{"compound": "corrugated-layer FeLiO2", "method": "r2SCAN+U", "net moment [μB per atom]": 0.0}
{"compound": "cubic Mn3B7O13I", "space_group": "F-43c", "method": "r2SCAN+U", "density [g/cm³]": 4.09, "energy above competing phases [meV/atom]": -27}
{"compound": "rhombohedral Al2Zr5C3", "space_group": "R-3m", "method": "the RPA on the bulk modulus (on r2SCAN's orbitals)", "bulk modulus by the RPA [GPa]": 146}
{"compound": "orthorhombic ordered Mg0.5Cd0.5Se", "space_group": "Pna2_1", "system": "light: 450, lifetime: 1, gap: HSE06, bands: semilocal", "method": "a photovoltaic cell's simulation (drift-diffusion, with HSE06's gap and AMSET on r2SCAN's bands)", "cell efficiency under the laser at 450 nm [%]": 61.8, "open-circuit voltage under the laser at 450 nm [V]": 2.07, "short-circuit current per watt under the laser at 450 nm [mA/W]": 345, "fill factor under the laser at 450 nm [%]": 86}
{"compound": "cubic Tc2Y2O7", "space_group": "Fd-3m", "method": "HSE06", "volume [Å³ per atom]": 12}
{"compound": "rhombohedral Os5Mo2Th3", "space_group": "R-3m", "method": "r2SCAN", "net moment [μB per atom]": 0.0}
{"compound": "orthorhombic Li4Co2PO4F5", "space_group": "Cmc2_1", "method": "r2SCAN+U", "energy of formation [eV per atom]": -2.6}
{"compound": "(10-16) trigonal FeTi5Sb6 surface", "space_group": "P-3m1", "method": "r2SCAN", "surface energy [J/m²]": 1.1}
{"compound": "hexagonal RuW2C", "space_group": "P-6m2", "system": "NM calculation", "method": "r2SCAN", "density [g/cm³]": 15.78, "cohesive energy [eV/atom]": 7.48, "states at Fermi level [per eV per atom]": 0.38}
{"compound": "orthorhombic Sc2Se3", "space_group": "Fddd", "method": "r2SCAN", "volume [Å³ per atom]": 24}
{"compound": "orthorhombic FeKO2", "space_group": "P2_12_12_1", "method": "r2SCAN+U", "calculated band gap [eV]": 3.5}
{"compound": "rhombohedral ZnMnZr4Ca2As7", "space_group": "R3m", "method": "r2SCAN", "net moment [μB per atom]": 0.0}
{"compound": "monoclinic Ga5Co4Mn3", "space_group": "P2/m", "method": "LDA", "twist of the spin spiral, by the generalised Bloch theorem [° per nm]": 0}
{"compound": "monoclinic CoSrAs2O7", "space_group": "P2_1/c", "method": "r2SCAN+U", "remark": "the magnetic order is undecided", "largest atomic moment [μB]": 2.57, "magnetisation [T]": 0.00, "lead of parallel spins over the best other order [meV per magnetic atom]": -1}
{"compound": "triclinic VAlFe2O6", "space_group": "P1", "method": "r2SCAN+U", "shear modulus [GPa]": 83, "Young's modulus [GPa]": 217}
{"compound": "orthorhombic Ni4ScSi3", "space_group": "Amm2", "method": "r2SCAN", "volume [Å³ per atom]": 12}
{"compound": "tetragonal V2LaBaO6", "space_group": "P4/nmm", "method": "r2SCAN+U", "density [g/cm³]": 6.47, "energy above competing phases [meV/atom]": 5}
{"compound": "tetragonal AlZn2Au6Ag", "space_group": "P4/mmm", "method": "r2SCAN+rVV10", "volume [Å³ per atom]": 16}
{"compound": "CaMnAl2O6", "space_group": "P21", "method": "r2SCAN+U", "volume [Å³ per atom]": 10}
{"compound": "monoclinic TcTiO4", "space_group": "P2_1/c", "method": "r2SCAN+U", "shear modulus [GPa]": 105, "Young's modulus [GPa]": 275}
{"compound": "CuMnO2", "space_group": "C2/m", "method": "r2SCAN", "calculated band gap [eV]": 0.9}
{"compound": "Co3Rh5", "space_group": "P63/mmc", "system": "double counting: fixed, bands: r2scan, kelvin: 600", "method": "r2SCAN+DMFT at 600 K with a fixed double counting, paramagnetic", "paramagnet's gap by DMFT [eV]": 0.0, "paramagnet's largest lasting local moment along one axis by DMFT [μB]": 0.84, "largest instantaneous local moment along one axis by DMFT [μB]": 1.67}
{"compound": "Be7Si2O11", "space_group": "Pna21", "method": "r2SCAN", "density [g/cm³]": 3.03, "energy above competing phases [meV/atom]": 59, "cohesive energy [eV/atom]": 6.28}
{"compound": "triclinic FeCoHoCl7", "space_group": "P-1", "method": "r2SCAN+U+rVV10", "energy of formation [eV per atom]": -1.7}